Computed values

According to ωB97X-D3(BJ), gaseous TiCpBr3⁺ (doublet, cation of: tribromo(cyclopentadienyl)titanium) has a smallest Br-Ti-Cp angle of 119 degrees and a largest Br-Ti-Cp angle of 120 degrees.